Calculated properties

| Crystal | Case | Method | Remark | Result |
|---|---|---|---|---|
| bare InP(110) | surface In atom (bonded to 3 P, and to N of the adsorbate; 0.1 Å below the adsorbate-free surface's top heavy atom) beside the adsorbed product of the step Ti(NMe2)4 → Ti(NMe2)3* + NMe2*, coverage 0.68 per nm² | HSE06 ΔSCF on r²SCAN+rVV10 geometries | its lab check passed, but had no case like this; the product may have lower forms | In 3d5/2 core-level shift with respect to the substrate line -0.27 eV |
| hydroxylated m-HfO2(001) at a bridging OH coverage of 7.6 nm⁻² | N atom (bonded to N) of intact adsorbed N2O, adsorption density 0.95 nm⁻² | r²SCAN on r²SCAN+rVV10 geometries | less sure, as electrons probably drifted into a level that the hole pulls down | final-state Bader charge of N, including the core-hole charge -0.20 e; increase in the adsorbate's Bader electron population with the core hole (an overestimate of the charge transfer) 0.31 |
| amorphous gallium zinc oxide with an atomic Ga:Zn ratio of 5:1 | O atom (bonded to 3 Ga; 3.84 Å from the defect) at an O vacancy (charge +2; the missing O was bonded to 3 Ga; nearest metals Ga at 2.0 Å, Ga at 2.1 Å, Ga at 2.7 Å, Ga at 2.9 Å and Ga at 3.3 Å) | LAK on r²SCAN geometries | such values missed their lab check; a learned potential made the glass; includes a lasting rearrangement of the glass | electric quadrupole coupling constant C_Q of the O-17 nucleus 4.81 MHz |
| hydroxylated MgO(111) slab bearing 13.1 bridging OH per nm² | etch step *Mg + *OH + HF(g) + HF(g) → *Mg-F + HF(g) + H2O(g) (HF turning OH into H2O, with a second HF as the proton's relay), 0.91 nm² surface cell | r²SCAN+rVV10 | not checked against measurements | reaction energy ΔE at the most favourable site found (isolated reactants to isolated products) -0.94 eV |
| gas-phase dissociative electron attachment e⁻ + TeMe(NEt2) → Te(NEt2)⁻ + CH3 | - | r²SCAN-D4//ωB97X-D3(BJ) | not checked against measurements | thermochemical threshold at 0 K 0.23 eV |
| monoclinic zirconium(IV) oxide | silicon substitutional on zirconium paired with a silicon substitutional on zirconium, charge 0, C1 symmetry, local vibrational mode: the 3rd highest of 3 | HSE06 at r²SCAN's lattice | its lab check passed, but had no case like this | harmonic vibrational frequency (72-site supercell, single k-point) 879 1/cm |
| H-terminated Ge(111) with one H per top-layer Ge atom | etch step (*Ge)SiCl3 + Cl(g) → *Ge• + SiCl4(g) (Cl• breaking the last Si-Ge back bond, from the Si side), 1.25 nm² surface cell | HSE06-D3(BJ)//r²SCAN+rVV10 with a ωB97M-V cluster correction | not checked against measurements; its electronic state is in doubt; the gas has taken charge in one state, which semilocal DFT tends to put too low; without the halogen atom's spin-orbit coupling | adsorption energy E_ads prior to reaction, with negative values for exothermic adsorption -0.22 eV |
| zircon-type ZrSiO4 | vacant silicon site, spin magnetic moments of 1 and 0 μB in charge states -1 and -2, respectively, metastable in charge state -2 | DD-r²SCAN + one-dimensional multiphonon theory with HSE06 coupling | one charge is never the lowest (negative U); one vibration describes it poorly; the repulsion is overstated; depends on where the coupling is taken; such values missed their lab check badly, and real capture can be far faster | direct multiphonon electron capture cross-section at room temperature, charge state -1 2e-22 cm² |